Task: estimate the DFT (r2SCAN) result for MnCN2 (space group Pnnm).
Answer: largest atomic moment 4.23 μB, magnetisation 0.00 T and lead of parallel spins over the best other order -70.9 meV per magnetic atom

Q: What does derived from G₀W₀@HSE06 give for Sr2BN2(N3) (space group R-3m) (start: HSE06)?
A: The widening of HSE06's gap by G0W0 is 1.27 eV.

Q: What does hybrid DFT (HSE06) give for CsCu3I4 (space group P2)?
A: The calculated band gap is 3.3 eV.

Task: estimate the vdW-DF-cx result for Ir4SbTe7 (space group R3).
Answer: density 10.97 g/cm³, energy above competing phases 39 meV/atom and states at Fermi level 0.71 per eV per atom

Q: What does r2SCAN+D4 give for PaXeF7 (space group P1)?
A: The volume is 17 Å³/atom.

Task: estimate the the removal of an element (r2SCAN, with a rival that only a learned potential relaxed), in part estimated by learned potentials result for NaFe(SO4)F (space group C2/c).
Answer: energy above rivals with all the Na removed -8 meV per atom and energy above rivals once emptied of Na -8 meV per atom

Task: estimate the DFT (r2SCAN) result for UAu2Bi7 (space group C2/m).
Answer: largest atomic moment 2.52 μB, magnetisation 0.00 T, size of the spin polarisation at Fermi level 0.0 % and lead of parallel spins over the best other order -24 meV per magnetic atom

Q: What does r2SCAN+U give for Fe5V3O12 (space group C2)?
A: The density is 4.76 g/cm³ and the energy above competing phases is 26 meV/atom.

Q: What does DFT (r2SCAN) give for U4CPO2 (space group C2/m)?
A: The volume is 17 Å³/atom.

Q: What does DFT (r2SCAN) give for CsHgCl3 (space group I4/mcm)?
A: The density is 4.66 g/cm³, the energy above competing phases is 7 meV/atom and the cohesive energy is 2.44 eV/atom.

Task: estimate the DFT (r2SCAN) result for LaMnSiO (space group P4/nmm).
Answer: formation energy -1.8 eV/atom

Q: What does DFT (r2SCAN) give for TaGeSi (space group P3212)?
A: The shear modulus is 136 GPa and the Young's modulus is 325 GPa.

Q: What does hybrid DFT (HSE06) give for CsHgF (space group P4/nmm)?
A: The calculated least direct gap is 2.43 eV.

Task: estimate the r2SCAN+rVV10 result for B2P3 (space group Pm).
Answer: volume 13 Å³/atom

Q: What does hybrid DFT (HSE06) give for Rb2GeBr6 (space group Fm-3m)?
A: The calculated band gap is 1.6 eV.

Q: What does DFT (r2SCAN) give for monoclinic Y2O3?
A: The density is 5.45 g/cm³, the energy above competing phases is 34 meV/atom and the cohesive energy is 7.19 eV/atom.
Experimentally, it has a density of 5.43 g/cm³ (monoclinic). Experimentally, Y2O3 (Ia-3) has a cohesive energy of 7.257 eV per atom (heats of formation).

Q: What does DFT (r2SCAN) give for Na2LiAgF6 (space group Fm-3m)?
A: The largest atomic moment is 0.97 μB, the magnetisation is 0.00 T and the lead of parallel spins over the best other order is -15 meV per magnetic atom.

Q: What does r2SCAN+U give for Cs2V5O13 (space group I4mm)?
A: The density is 3.38 g/cm³ and the energy above competing phases is -6 meV/atom.
In experiments on it, the density is 3.39 g/cm³ (tetragonal).

Task: estimate the r2SCAN+U result for Na2NiIO6 (space group P21/c).
Answer: largest atomic moment 1.81 μB, magnetisation 0.32 T, size of the spin polarisation at Fermi level 100 % and lead of parallel spins over the best other order 11 meV per magnetic atom

Task: estimate the r2SCAN+rVV10 result for Tl3CdF5 (space group P4/nmm).
Answer: density 8.07 g/cm³, energy above competing phases 25 meV/atom and cohesive energy 3.50 eV/atom

Q: What does r2SCAN0 give for NaYF4 (space group P3)?
A: The calculated band gap is 11.3 eV.

Task: estimate the DFT (r2SCAN) result for LiV2F6 (space group P-31c).
Answer: largest atomic moment 2.01 μB, magnetisation 0.60 T, size of the spin polarisation at Fermi level 100 % and lead of parallel spins over the best other order 7 meV per magnetic atom

Q: What does r2SCAN with independent particles and HSE06's gap, where absorption reaches 1 per μm give for NaBaH3 (space group I4/mcm) (gap: HSE06, wavelength: 589, thickness: 500) (remark: 0.50 eV above the gap)?
A: The photon energy at which absorption reaches 1 per μm is 3.79 eV.

Q: What does DFT (r2SCAN) give for RbNa2As (space group Fm-3m) (remark: without LO-TO splitting)?
A: The highest zone-center phonon frequency is 151 cm-1.